Within r2SCAN meta-GGA, the Zn–F complex (Zn$_{\mathrm{Ga}}$–F$_{\mathrm{i}}$) in gallium(III) nitride (GaN) (net charge 0 e) (remark: such values missed their lab check) is found to have an initial-state N 1s core-level binding energy shift relative to the pristine crystal for an atom 2.0 Å from the defect center of -0.54 eV, an initial-state ΔE$_{B}$(N 1s), defective minus perfect crystal, for a single atom 2.3 Å from the defect centre (lower signed value of 2 site types there) of -0.36 eV, a N 1s BE shift vs. defect-free bulk in the initial-state approximation (single atom 2.3 Å from the defect centre, higher-valued of 2 environments at this distance) of 2.00 eV, an initial-state N 1s core-level binding energy shift relative to the pristine crystal for an atom 2.4 Å from the defect center of -0.36 eV, an initial-state N 1s core-level binding energy shift relative to the pristine crystal for an atom 3.0 Å from the defect center of 0.16 eV and an initial-state N 1s core-level binding energy shift relative to the pristine crystal for an atom 3.4 Å from the defect center of 0.10 eV. The Hf–H complex (Hf$_{\mathrm{Al}}$–H$_{\mathrm{i}}$) in aluminum nitride (AlN) (net charge 0 e) was studied in r2SCAN meta-GGA (remark: such values missed their lab check), where its mean N 1s BE shift vs. defect-free bulk in the initial-state approximation (2 atoms 2.0 Å from the defect centre, lower-valued of 2 groups at this distance) equals -0.03 eV, its N 1s BE shift vs. defect-free bulk in the initial-state approximation (single atom 2.0 Å from the defect centre, higher-valued of 2 environments at this distance) equals 0.24 eV, its initial-state ΔE$_{B}$(N 1s), defective minus perfect crystal, for a single atom 2.9 Å from the defect centre (lower signed value of 2 site types there) equals -0.38 eV, its N 1s BE(defective) − BE(pristine), initial state only, 2-atom mean for the higher-valued of 2 kinds of site at 2.9 Å from the defect centre equals -0.14 eV, its initial-state N 1s core-level binding energy shift relative to the pristine crystal for an atom 3.0 Å from the defect center equals 0.03 eV and its initial-state N 1s core-level binding energy shift relative to the pristine crystal for an atom 3.4 Å from the defect center equals 0.44 eV. Within r2SCAN meta-GGA, vanadium (V, which isn't a vacancy) on B's site in BN [F-43m] (charge +2) (remark: such values missed their lab check) is found to have an initial-state E$_{B}$(defective) − E$_{B}$(pristine) for N 1s, averaged over 4 atoms 1.7 Å from the defect center of 2.12 eV.